First-principles data

At the the study of a defect (r²SCAN, against HSE06's band edges) level, the point defect Be<sub>Al</sub> in chalcopyrite InAlAs<sub>2</sub> shows a mid-gap defect formation energy in the most favourable chemical-potential limit of 0.13 eV.